Formula; Case; Functional; Remark; Relative energy with respect to the ferroelectric Pca2_1 film [meV per formula unit]
polar Pca2₁ orthorhombic ZrO₂; in-plane cell vectors of the polar phase's (101) plane scaled by +3% biaxial strain, own orientation of lowest energy; HSE06 on r²SCAN+rVV10 geometries; not checked against measurements; -0.1
polar orthorhombic (Pca21) HfO₂ with Y on 6.25% of the cation sites and compensating vacancies on 1.56% of the O sites; +3% biaxial strain relative to the polar phase's (111) plane, lowest-energy orientation for this phase, one Hf₃₀Y₂O₆₃ SQS cell; r²SCAN+rVV10; not checked against measurements; 0.0